Computed values

1. gas-phase formation of Pt(CH3O)2(CO)2 and CH4 from Pt(CH3O)(CH3)(CO)2 and CH3OH by protonolysis: r2SCAN-D4//ωB97X-D3(BJ) (remark: the same calculation in ωB97M-V missed its lab check on transition metals' reaction enthalpies) reaction enthalpy ΔHr (298 K) -18.7 kJ/mol
2. the gas-phase abstraction Ru(dmbd)(CO)3 + Br → Ru(CH3C(CH2)C(CH2)CH2)(CO)3 + HBr, dmbd: 2,3-dimethylbutadiene: PBE0-D3(BJ)//ωB97X-D3(BJ) (remark: the same calculation in ωB97M-V missed its lab check on transition metals' reaction enthalpies) reaction enthalpy ΔHr (298 K) 18.1 kJ/mol
3. the gas-phase protolysis In(CH3)3 + (CH3)2NNH2 → In(CH3N(CH3)NH)(CH3)2 + CH4: CCSD(T)//ωB97X-D3(BJ) reaction enthalpy ΔHr (298 K) -56.8 kJ/mol
4. gas-phase ligand-exchange reaction Sn(CH3)Cl + Al(CH3)3 → Sn(CH3)2 + Al(CH3)2Cl: r2SCAN-D4//ωB97X-D3(BJ) (remark: not checked against measurements) reaction enthalpy ΔHr (298 K) -6.5 kJ/mol
5. the gas-phase protolysis Hf(N(CH3)2)3Cp + HI → Hf(N(CH3)2)3I + CpH: ωB97M-V//ωB97X-D3(BJ) (remark: this method missed its lab check on transition metals' reaction enthalpies) reaction enthalpy ΔHr (298 K) -25.0 kJ/mol, reaction free energy ΔG at 100 °C and 1 bar -35.9 kJ/mol, reaction free energy ΔG at 200 °C and 1 bar -38.4 kJ/mol, reaction free energy ΔG at 300 °C and 1 bar -40.6 kJ/mol, reaction free energy ΔG at 400 °C and 1 bar -42.6 kJ/mol
6. gas-phase ligand exchange Sc(Me-amd)3 + AlH3 → ScH(Me-amd)2 + AlH2(Me-amd), Me-amd: N,N'-dimethylacetamidinate: r2SCAN-D4//ωB97X-D3(BJ) (remark: not checked against measurements) reaction enthalpy ΔHr (298 K) -9.9 kJ/mol
7. gas-phase ligand exchange Rh(acac)(cod) + SiH2Cl2 → RhH(cod) + SiHCl2OC(CH3)(CHC(CH3)(O)), acac: acetylacetonate, cod: 1,5-cyclooctadiene: PW6B95-D3(BJ)//ωB97X-D3(BJ) (remark: not checked against measurements) reaction enthalpy ΔHr (298 K) 101.2 kJ/mol
8. the gas-phase protolysis WBr3F2 + HF → WBr2F3 + HBr: ωB97M-V//ωB97X-D3(BJ) (remark: this method missed its lab check on transition metals' reaction enthalpies; strong spin-orbit coupling is left out) reaction enthalpy ΔHr (298 K) -8.1 kJ/mol, reaction free energy ΔG at 100 °C and 1 bar -13.4 kJ/mol, reaction free energy ΔG at 200 °C and 1 bar -15.1 kJ/mol, reaction free energy ΔG at 300 °C and 1 bar -16.8 kJ/mol, reaction free energy ΔG at 400 °C and 1 bar -18.5 kJ/mol
9. gas-phase formation of Ru(OH)3F2 and HF from Ru(OH)2F3 and H2O by protonolysis: PBE0-D3(BJ)//ωB97X-D3(BJ) (remark: the same calculation in ωB97M-V missed its lab check on transition metals' reaction enthalpies) reaction enthalpy ΔHr (298 K) -26.0 kJ/mol
10. gas-phase ligand-exchange reaction GaF3 + BBr3 → GaBrF2 + BBr2F: r2SCAN-D4//ωB97X-D3(BJ) (remark: not checked against measurements) reaction enthalpy ΔHr (298 K) -116.2 kJ/mol
11. the gas-phase ligand exchange MoH(O)2Cl + SiH4 → MoH2(O)2 + SiH3Cl: ωB97M-V//ωB97X-D3(BJ) (remark: not checked against measurements) reaction enthalpy ΔHr (298 K) 59.2 kJ/mol, reaction free energy ΔG at 100 °C and 1 bar 56.9 kJ/mol, reaction free energy ΔG at 200 °C and 1 bar 56.3 kJ/mol, reaction free energy ΔG at 300 °C and 1 bar 55.7 kJ/mol, reaction free energy ΔG at 400 °C and 1 bar 55.1 kJ/mol
12. gas-phase ligand-exchange reaction WH3(O)Cl + AlH3 → WH4(O) + AlH2Cl: PBE0-D3(BJ)//ωB97X-D3(BJ) (remark: not checked against measurements) reaction enthalpy ΔHr (298 K) 33.1 kJ/mol
13. gas-phase ligand-exchange reaction InH2F + AlH3 → InH3 + AlH2F: r2SCAN-D4//ωB97X-D3(BJ) (remark: not checked against measurements) reaction enthalpy ΔHr (298 K) -108.4 kJ/mol
14. gas-phase abstraction from SiH2I2 by NH2 to form SiHI2 and NH3: r2SCAN-D4//ωB97X-D3(BJ) reaction enthalpy ΔHr (298 K) -85.6 kJ/mol
15. the gas-phase ligand exchange SiF4 + Al(N(CH3)2)3 → SiF3N(CH3)2 + Al(N(CH3)2)2F: r2SCAN-D4//ωB97X-D3(BJ) (remark: not checked against measurements) reaction enthalpy ΔHr (298 K) -37.1 kJ/mol
16. gas-phase reaction MoH2Cp2 + Si(NH2)4 → MoH(NHSi(NH2)3)Cp2 + H2, second reactant: a molecular model of an amino group; surface modeled: silicon nitride: PBE0-D3(BJ)//ωB97X-D3(BJ) (remark: not checked against measurements) reaction enthalpy ΔHr (298 K) 60.4 kJ/mol
17. gas-phase formation of Nb(PH2)Cl4 and HCl from NbCl5 and PH3 by protonolysis: PBE0-D3(BJ)//ωB97X-D3(BJ) (remark: the same calculation in ωB97M-V missed its lab check on transition metals' reaction enthalpies) reaction enthalpy ΔHr (298 K) 59.0 kJ/mol
18. gas-phase ligand-exchange reaction MoHCl3 + BH3 → MoH2Cl2 + BH2Cl: ωB97M-V//ωB97X-D3(BJ) (remark: not checked against measurements) reaction enthalpy ΔHr (298 K) 37.7 kJ/mol, reaction free energy ΔG at 100 °C and 1 bar 29.7 kJ/mol, reaction free energy ΔG at 200 °C and 1 bar 27.3 kJ/mol, reaction free energy ΔG at 300 °C and 1 bar 24.7 kJ/mol, reaction free energy ΔG at 400 °C and 1 bar 22.1 kJ/mol
19. gas-phase reaction HfCp2Cl2 + Si(OH)(NH2)3 → Hf(OSi(NH2)3)CpCl2 + CpH, second reactant: a molecular model of a silanol on nitride; surface modeled: silicon nitride: PBE0-D3(BJ)//ωB97X-D3(BJ) (remark: not checked against measurements; the new group bends back onto the metal, which a surface may not allow) reaction enthalpy ΔHr (298 K) -30.2 kJ/mol
20. homogeneous gas reaction in which Ir(CH2CHCH2)(CO)2 oxidatively adds CH3CH2I to afford Ir(CH2CHCH2)(C2H5)I(CO)2: ωB97M-V//ωB97X-D3(BJ) (remark: this method missed its lab check on transition metals' reaction enthalpies; the path may end in a higher isomer of the product) reaction enthalpy ΔHr (298 K) -91.8 kJ/mol, reaction free energy ΔG at 100 °C and 1 bar -20.8 kJ/mol, reaction free energy ΔG at 200 °C and 1 bar -1.5 kJ/mol, reaction free energy ΔG at 300 °C and 1 bar 17.7 kJ/mol, reaction free energy ΔG at 400 °C and 1 bar 36.7 kJ/mol
21. the gas-phase abstraction SiCl(CH3)3 + Cl → SiCl(CH2)(CH3)2 + HCl: CCSD(T)//ωB97X-D3(BJ) reaction enthalpy ΔHr (298 K) -3.1 kJ/mol
22. the gas-phase ligand exchange CrO2Cl2 + AlI3 → CrO2ClI + AlClI2: CCSD(T)//ωB97X-D3(BJ) (remark: not checked against measurements) reaction enthalpy ΔHr (298 K) -22.6 kJ/mol
23. gas-phase ligand-exchange reaction WH3Br2 + BH3 → WH4Br + BH2Br: ωB97M-V//ωB97X-D3(BJ) (remark: not checked against measurements; strong spin-orbit coupling is left out) reaction enthalpy ΔHr (298 K) 66.4 kJ/mol, reaction free energy ΔG at 100 °C and 1 bar 58.8 kJ/mol, reaction free energy ΔG at 200 °C and 1 bar 56.5 kJ/mol, reaction free energy ΔG at 300 °C and 1 bar 54.1 kJ/mol, reaction free energy ΔG at 400 °C and 1 bar 51.6 kJ/mol
24. the gas-phase protolysis Al(OH)Cl2 + H2O → Al(OH)2Cl + HCl: PW6B95-D3(BJ)//ωB97X-D3(BJ) reaction enthalpy ΔHr (298 K) 18.7 kJ/mol